Simulation summary

crystal  space group  case  theory  remark  formation energy [eV]
TiVAl2  I4/mmm  neutral Al vacancy, 36-atom cell, from the pure elements  r²SCAN  doubtful  3.11
HfZr2MoN4  P3m1  neutral Zr-on-Hf antisite, 32-atom cell, from the pure elements  r²SCAN  -  -0.12
LiLuPdGe  F-43m  neutral germanium vacancy (V(Ge)), 32-atom cell, from the pure elements  r²SCAN  -  3.63
In4Ga2AlP7  R3m  neutral aluminum-on-gallium antisite defect (Al(Ga)) (site 1 of 2), 42-atom cell, from the pure elements  MACE-MPA-0 (machine-learned potential)  -  -0.40
CaPd4Ga2Al  R-3m  neutral gallium vacancy (V(Ga)), 32-atom cell, from the pure elements  HSE06  doubtful: it includes the strain energy of another functional's geometry  2.10
CdHg2S2Se  C2  neutral interstitial mercury (Hg(i)), 24-atom cell, from the pure elements  PET-MAD-S 1.6+D3(BJ) (machine-learned potential)  -  1.81
WIr2Co  Amm2  neutral cobalt-on-iridium antisite defect (Co(Ir)) (site 2 of 3), 32-atom cell, from the pure elements  SevenNet-0 (machine-learned potential)  -  0.27
Ba2Ag4Sn3Bi  P-4m2  neutral Bi-on-Ag antisite (site 2 of 3), 30-atom cell, from the pure elements  PBEsol  doubtful  0.05